Calculated properties

- trigonal HgSi$_{18}$C$_{18}$ (space group P3m1): r2SCAN ΔE$_f$ -0.25 eV atom⁻¹
- Ga6W8Mo3Te5Se6S17 (space group P3): HSE06 calculated VBM–CBM gap 0.95 eV
- M-type TaYO$_4$: Boltzmann equation in r2SCAN fraction of the phonon thermal conductivity carried by interband tunneling at 300 K (r2SCAN BTE) 7.09 %, lattice thermal conductivity anisotropy ratio κ$_{max}$/κ$_{min}$ at 300 K (BTE, r2SCAN) 1.48, worst-direction phonon thermal conductivity k$_{ph}$ at 300 K (Boltzmann transport, r2SCAN) 4.37 W/m·K, average frequency-normalised phonon linewidth at 300 K (Boltzmann transport, r2SCAN) 2.17 %, avg. lattice thermal conductivity (LTC) at 300 K with the r2SCAN meta-GGA 5.6 W/m·K
- TlTmTe2 (space group R-3m), carriers: electrons: a thermal average over PBEsol's bands (fitted to HSE06's) electron conductivity effective mass (HSE06) 0.603 m_0
- Na3GaV2O4 (space group C2/m): r2SCAN calculated VBM–CBM gap 0.00 eV
- tetragonal ZnCaSb$_2$ (space group I4/mmm): r2SCAN net spin moment 0.00 μ_B/atom
- ErOCl (space group R-3m): HSE06 (remark: 4f levels left out) calculated VBM–CBM gap 5.93 eV
- trigonal YSi$_3$O (space group P-3m1): r2SCAN ΔE$_f$ -1.41 eV atom⁻¹